Computed values

the surface reaction AlH2I_ads → AlHI_ads + H_ads on RhAl(110), Al/Rh termination was studied in harmonic transition-state theory on r²SCAN+rVV10//rev-vdW-DF2 (remark: the same calculation in rev-vdW-DF2 missed its lab check on barriers; a bond is so stretched that an adsorbate may be little more than its pieces), where its log10 of the forward rate coefficient in s⁻¹ at 200 °C equals 12.9, its log10 of the forward rate coefficient in s⁻¹ at 300 °C equals 12.9, its log10 of the forward rate coefficient in s⁻¹ at 400 °C equals 12.9 and its base-10 logarithm of the per-site reverse rate constant in s⁻¹ at 300 °C and unit coverages equals 11.9.
CH3C(CH2)CH3* → CH3C(CH)CH3* + H* on Ru(10-15) was studied in harmonic transition-state theory on optB88-vdW//rev-vdW-DF2 (remark: the same calculation in rev-vdW-DF2 missed its lab check on barriers), where its log10 of the forward rate coefficient in s⁻¹ at 200 °C equals 7.3, its log10 of the forward rate coefficient in s⁻¹ at 300 °C equals 8.3, its log10 of the forward rate coefficient in s⁻¹ at 400 °C equals 9.0, its base-10 logarithm of the per-site reverse rate constant in s⁻¹ at 300 °C and unit coverages equals 7.4 and its log10 of the fraction of gas-phase collisions with the surface that lead to reaction at 300 °C equals 0.0.
Within harmonic transition-state theory on RPBE//rev-vdW-DF2, the acac* → CH3CCHC(CH3)O* + O* step on the Al/Co-terminated (110) facet of CoAl (acac: acetylacetonate) is found to have a log10 of the forward rate coefficient in s⁻¹ at 200 °C of 7.9, a log10 of the forward rate coefficient in s⁻¹ at 300 °C of 8.9, a log10 of the forward rate coefficient in s⁻¹ at 400 °C of 9.5 and a base-10 logarithm of the per-site reverse rate constant in s⁻¹ at 300 °C and unit coverages of 6.2.
Within harmonic transition-state theory on RPBE//rev-vdW-DF2, cyclo[CH(SiI)CHCHCHCH]* → Cp(ads) + SiI* on the Si-terminated (10-12) surface of NbSi2 (remark: the barrier may be too low, as DFT didn't follow the whole path) is found to have a log10 of the forward rate coefficient in s⁻¹ at 200 °C of 9.8, a log10 of the forward rate coefficient in s⁻¹ at 300 °C of 10.6 and a log10 of the forward rate coefficient in s⁻¹ at 400 °C of 11.1.
the surface reaction CNH_ads → CN_ads + H_ads on NiSi(111), Ni/Si termination was studied in harmonic transition-state theory on rev-vdW-DF2 (remark: this method missed its lab check on barriers), where its log10 of the forward rate coefficient in s⁻¹ at 200 °C equals 2.3, its log10 of the forward rate coefficient in s⁻¹ at 300 °C equals 4.2, its log10 of the forward rate coefficient in s⁻¹ at 400 °C equals 5.5 and its base-10 logarithm of the per-site reverse rate constant in s⁻¹ at 300 °C and unit coverages equals 1.2.
Within harmonic transition-state theory on r²SCAN+rVV10//rev-vdW-DF2, CH2N* ⟶ CH2* + N* at the Si-terminated (011) facet of IrSi (lattice constants b < a < c) (remark: the same calculation in rev-vdW-DF2 missed its lab check on barriers) is found to have a log10 of the forward rate coefficient in s⁻¹ at 200 °C of -8.3, a log10 of the forward rate coefficient in s⁻¹ at 300 °C of -4.8, a log10 of the forward rate coefficient in s⁻¹ at 400 °C of -2.4 and a base-10 logarithm of the per-site reverse rate constant in s⁻¹ at 300 °C and unit coverages of 2.4.
Within harmonic transition-state theory on RPBE//rev-vdW-DF2, CH3CH(CH3)NC(CH3)(O)NCH(CH3)CH3* → CH3CH(CH3)NC(CH3)(O)NC(CH3)CH3* + H* on Co(0001) is found to have a log10 of the forward rate coefficient in s⁻¹ at 200 °C of 6.1, a log10 of the forward rate coefficient in s⁻¹ at 300 °C of 7.3, a log10 of the forward rate coefficient in s⁻¹ at 400 °C of 8.1 and a base-10 logarithm of the per-site reverse rate constant in s⁻¹ at 300 °C and unit coverages of 1.1.
Within harmonic transition-state theory on rev-vdW-DF2, splitting of adsorbed cyclo[CH(SiH3)CHCHCHCH] into adsorbed Cp and adsorbed SiH3 on the Co/Si-terminated (100) facet of CoSi (remark: this method missed its lab check on barriers; it probably has a faster way to split) is found to have a log10 of the forward rate coefficient in s⁻¹ at 200 °C of 5.5, a log10 of the forward rate coefficient in s⁻¹ at 300 °C of 6.8, a log10 of the forward rate coefficient in s⁻¹ at 400 °C of 7.7, a base-10 logarithm of the per-site reverse rate constant in s⁻¹ at 300 °C and unit coverages of 4.1 and a log10 of the fraction of gas-phase collisions with the surface that lead to reaction at 300 °C of 0.0.
the elementary step PCH3* + * → CH3* + P* on θ-CuAl2(001) with Al termination was studied in harmonic transition-state theory on r²SCAN+rVV10//rev-vdW-DF2 (remark: the same calculation in rev-vdW-DF2 missed its lab check on barriers), where its log10 of the forward rate coefficient in s⁻¹ at 200 °C equals 0.2, its log10 of the forward rate coefficient in s⁻¹ at 300 °C equals 2.5, its log10 of the forward rate coefficient in s⁻¹ at 400 °C equals 4.0 and its base-10 logarithm of the per-site reverse rate constant in s⁻¹ at 300 °C and unit coverages equals -1.6.
cyclo[C(CHCH)CHCHCHCH]* + O* → cyclo[C(CHCH)CCHCHCH]* + OH* on Rh(211) was studied in harmonic transition-state theory on r²SCAN+rVV10//rev-vdW-DF2 (remark: the same calculation in rev-vdW-DF2 missed its lab check on barriers; the slab's lower magnetic state isn't used), where its log10(kf/s⁻¹) at 200 °C, per site at unit coverages equals 4.3, its log10(kf/s⁻¹) at 300 °C, per site at unit coverages equals 5.8, its log10(kf/s⁻¹) at 400 °C, per site at unit coverages equals 6.9 and its base-10 logarithm of the per-site reverse rate constant in s⁻¹ at 300 °C and unit coverages equals 1.8.
SiCl2* → SiCl* + Cl* on Cu(111) was studied in harmonic transition-state theory on r²SCAN+rVV10//rev-vdW-DF2 (remark: the same calculation in rev-vdW-DF2 missed its lab check on barriers), where its log10 of the forward rate coefficient in s⁻¹ at 200 °C equals 9.9, its log10 of the forward rate coefficient in s⁻¹ at 300 °C equals 10.4, its log10 of the forward rate coefficient in s⁻¹ at 400 °C equals 10.7, its base-10 logarithm of the per-site reverse rate constant in s⁻¹ at 300 °C and unit coverages equals 8.2 and its log10 of the fraction of gas-phase collisions with the surface that lead to reaction at 300 °C equals 0.0.
Within harmonic transition-state theory on optB88-vdW//rev-vdW-DF2, the reaction TaH2Cp2* → TaH2(Cp)* + (Cp)* on Si-terminated TaSi2(10-12) (remark: the same calculation in rev-vdW-DF2 missed its lab check on barriers; the barrier may be far too high, as the path may not begin at the reactant's lowest pose) is found to have a log10 of the forward rate coefficient in s⁻¹ at 200 °C of 0.7, a log10 of the forward rate coefficient in s⁻¹ at 300 °C of 2.9 and a log10 of the forward rate coefficient in s⁻¹ at 400 °C of 4.4.
Within harmonic transition-state theory on optB88-vdW//rev-vdW-DF2, SiCl2I(ads) → SiCl2(ads) + I(ads) on Ni-terminated δ-Ni2Si(100) (axes b < a < c) (remark: the same calculation in rev-vdW-DF2 missed its lab check on barriers; a bond is so stretched that an adsorbate may be little more than its pieces) is found to have a log10 of the forward rate coefficient in s⁻¹ at 200 °C of 9.8, a log10 of the forward rate coefficient in s⁻¹ at 300 °C of 10.4 and a log10 of the forward rate coefficient in s⁻¹ at 400 °C of 10.8.
the reaction BHOH* → BH* + OH* on Mo(110) was studied in harmonic transition-state theory on optB88-vdW//rev-vdW-DF2 (remark: the same calculation in rev-vdW-DF2 missed its lab check on barriers), where its log10 of the forward rate coefficient in s⁻¹ at 200 °C equals 3.3, its log10 of the forward rate coefficient in s⁻¹ at 300 °C equals 4.9, its log10 of the forward rate coefficient in s⁻¹ at 400 °C equals 6.1 and its base-10 logarithm of the per-site reverse rate constant in s⁻¹ at 300 °C and unit coverages equals 4.2.
Within harmonic transition-state theory on RPBE//rev-vdW-DF2, conversion of the ring species cyclo[CCH(O)CH2CH2CHCHCH2CH2]* to cyclo[CCH(O)CH2CH2CCHCH2CH2]* with release of H* onto Ir(111) is found to have a log10 of the forward rate coefficient in s⁻¹ at 200 °C of 13.0, a log10 of the forward rate coefficient in s⁻¹ at 300 °C of 13.0, a log10 of the forward rate coefficient in s⁻¹ at 400 °C of 13.1 and a base-10 logarithm of the per-site reverse rate constant in s⁻¹ at 300 °C and unit coverages of 7.6.
the CH3C(CH)OH_ads → CH3C(C)OH_ads + H_ads step on the Ru/Si-terminated surface of CsCl-type RuSi(110) was studied in harmonic transition-state theory on r²SCAN+rVV10//rev-vdW-DF2 (remark: the same calculation in rev-vdW-DF2 missed its lab check on barriers), where its log10 of the forward rate coefficient in s⁻¹ at 200 °C equals 11.1, its log10 of the forward rate coefficient in s⁻¹ at 300 °C equals 11.5, its log10 of the forward rate coefficient in s⁻¹ at 400 °C equals 11.7 and its base-10 logarithm of the per-site reverse rate constant in s⁻¹ at 300 °C and unit coverages equals 9.6.
the reaction SiFCH3* → CH3* + SiF* on Si-terminated CoSi2(111) was studied in harmonic transition-state theory on optB88-vdW//rev-vdW-DF2 (remark: the same calculation in rev-vdW-DF2 missed its lab check on barriers), where its log10 of the forward rate coefficient in s⁻¹ at 200 °C equals -2.2, its log10 of the forward rate coefficient in s⁻¹ at 300 °C equals 0.3, its log10 of the forward rate coefficient in s⁻¹ at 400 °C equals 2.1 and its base-10 logarithm of the per-site reverse rate constant in s⁻¹ at 300 °C and unit coverages equals 3.3.
Within harmonic transition-state theory on r²SCAN+rVV10//rev-vdW-DF2, the reaction AlBrCl3* → AlCl3* + Br* on Al/Sc-terminated Al3Sc(111) (remark: the same calculation in rev-vdW-DF2 missed its lab check on barriers) is found to have a log10 of the forward rate coefficient in s⁻¹ at 200 °C of 10.0, a log10 of the forward rate coefficient in s⁻¹ at 300 °C of 10.4, a log10 of the forward rate coefficient in s⁻¹ at 400 °C of 10.7 and a base-10 logarithm of the per-site reverse rate constant in s⁻¹ at 300 °C and unit coverages of 3.8.
Within harmonic transition-state theory on rev-vdW-DF2, Al(CH3)ClI dissociation into AlClI and CH3 on the Al-terminated (110) surface of γ-TiAl (remark: this method missed its lab check on barriers) is found to have a log10 of the forward rate coefficient in s⁻¹ at 200 °C of 8.8, a log10 of the forward rate coefficient in s⁻¹ at 300 °C of 9.4, a log10 of the forward rate coefficient in s⁻¹ at 400 °C of 9.8, a base-10 logarithm of the per-site reverse rate constant in s⁻¹ at 300 °C and unit coverages of 10.9 and a log10 of the fraction of gas-phase collisions with the surface that lead to reaction at 300 °C of 0.0.
the reaction AlH(CH3)2I* → Al(CH3)2I* + H* on Al-terminated Al3Ta(110) was studied in harmonic transition-state theory on r²SCAN+rVV10//rev-vdW-DF2 (remark: the same calculation in rev-vdW-DF2 missed its lab check on barriers; the saddle is mainly another motion than the bond's breaking), where its log10 of the forward rate coefficient in s⁻¹ at 200 °C equals 6.8, its log10 of the forward rate coefficient in s⁻¹ at 300 °C equals 7.5, its log10 of the forward rate coefficient in s⁻¹ at 400 °C equals 8.0 and its base-10 logarithm of the per-site reverse rate constant in s⁻¹ at 300 °C and unit coverages equals 7.1.
Within harmonic transition-state theory on RPBE//rev-vdW-DF2, Ta(NH3)Cl* dissociation to Ta(NH2)Cl* + H* over ε-TaN(10-11) with N termination is found to have a log10 of the forward rate coefficient in s⁻¹ at 200 °C of 6.3, a log10 of the forward rate coefficient in s⁻¹ at 300 °C of 7.3, a log10 of the forward rate coefficient in s⁻¹ at 400 °C of 8.0 and a base-10 logarithm of the per-site reverse rate constant in s⁻¹ at 300 °C and unit coverages of -4.8.
SiF3I* → SiF2I* + F* on the Si-terminated NiSi2(111) surface was studied in harmonic transition-state theory on RPBE//rev-vdW-DF2 (remark: the path may rise further; only an estimate, as no saddle converged; the reactant is unbound in this method, so this means little), where its log10 of the forward rate coefficient in s⁻¹ at 200 °C equals 3.9, its log10 of the forward rate coefficient in s⁻¹ at 300 °C equals 5.3 and its log10 of the forward rate coefficient in s⁻¹ at 400 °C equals 6.3.
the surface reaction CNH_ads → CN_ads + H_ads on IrAl(110), Al/Ir termination was studied in harmonic transition-state theory on r²SCAN+rVV10//rev-vdW-DF2 (remark: the same calculation in rev-vdW-DF2 missed its lab check on barriers), where its log10 of the forward rate coefficient in s⁻¹ at 200 °C equals 3.0, its log10 of the forward rate coefficient in s⁻¹ at 300 °C equals 4.6, its log10 of the forward rate coefficient in s⁻¹ at 400 °C equals 5.7 and its base-10 logarithm of the per-site reverse rate constant in s⁻¹ at 300 °C and unit coverages equals 4.2.
Within harmonic transition-state theory on optB88-vdW//rev-vdW-DF2, the reaction AlH(Me-amd)* → AlH* + Me-amd* on Al-terminated RuAl(100) (Me-amd: N,N'-dimethylacetamidinate) (remark: the same calculation in rev-vdW-DF2 missed its lab check on barriers) is found to have a log10 of the forward rate coefficient in s⁻¹ at 200 °C of 11.7, a log10 of the forward rate coefficient in s⁻¹ at 300 °C of 11.9, a log10 of the forward rate coefficient in s⁻¹ at 400 °C of 12.1 and a base-10 logarithm of the per-site reverse rate constant in s⁻¹ at 300 °C and unit coverages of 10.4.